Simulation summary

According to TASK, the (001) surface of Sc2As (P4/nmm, no. 129) (thickness t = 14.8 Å) has a density of electronic states g(E) within roughly 0.2 eV on either side of the Fermi level of 0.851 states/eV per atom.
According to HSE06, the (11-20) surface of Cu2Al3 (P-3m1, no. 164) (thickness t = 8.2 Å) (remark: doubtful) has a density of electronic states g(E) within roughly 0.2 eV on either side of the Fermi level of 0.188 states/eV per atom.
According to r2SCAN, Co2CuAl2 (I4/mmm, no. 139) has a density of electronic states g(E) within roughly 0.2 eV on either side of the Fermi level of 0.692 states/eV per atom, a spin polarization near the Fermi level of -60.36 % and a largest local spin magnetic moment μ_spin of 1.490 Bohr magnetons.
At the v2-sregTM level, the (001) surface of Ru4Ni (Immm) (19.6 Å film) shows a density of electronic states g(E) within roughly 0.2 eV on either side of the Fermi level of 1.034 states/eV per atom.
According to MS-PBEl, the (110) surface of ZrNbMn2 (Fm-3m) (6.5 Å film) has a density of electronic states g(E) within roughly 0.2 eV on either side of the Fermi level of 0.988 states/eV per atom, a spin polarization near the Fermi level of -38.70 % and a largest local spin magnetic moment μ_spin of 2.949 Bohr magnetons.
At the LDA level, the (110) surface of ordered NiGa0.8Al0.2 (P4/mmm, no. 123) (thickness t = 8.2 Å) (remark: doubtful) shows a density of electronic states g(E) within roughly 0.2 eV on either side of the Fermi level of 0.573 states/eV per atom.
At the r2SCAN level, a (0001) film of CoNi3Cu2 (about 12 Å thick, with Pd for the outermost Ni) shows a density of electronic states g(E) within roughly 0.2 eV on either side of the Fermi level of 0.689 states/eV per atom, a spin polarization near the Fermi level of -64.77 % and a largest local spin magnetic moment μ_spin of 2.056 Bohr magnetons.
According to optB86b-vdW, YTi2Co3 (P4/mmm, no. 123) has a density of electronic states g(E) within roughly 0.2 eV on either side of the Fermi level of 0.900 states/eV per atom.
At the LDA level, an isolated sheet of MnAsSe4 (C2/m, no. 12) (N = 2 layers) shows a density of electronic states g(E) within roughly 0.2 eV on either side of the Fermi level of 0.402 states/eV per atom, a spin polarization near the Fermi level of 12.45 % and a largest local spin magnetic moment μ_spin of 2.640 Bohr magnetons.
According to HSE06, the (010) surface of VRh2 (Pnma, no. 62) (thickness t = 8.1 Å) has a density of electronic states g(E) within roughly 0.2 eV on either side of the Fermi level of 0.609 states/eV per atom.
At the HISS level, the (110) surface of Sr2Sn2Bi (Cmmm, no. 65) (thickness t = 4.4 Å) shows a density of electronic states g(E) within roughly 0.2 eV on either side of the Fermi level of 0.963 states/eV per atom.
At the WC level, Mg3RhGa2 (Immm, no. 71) shows a density of electronic states g(E) within roughly 0.2 eV on either side of the Fermi level of 0.453 states/eV per atom.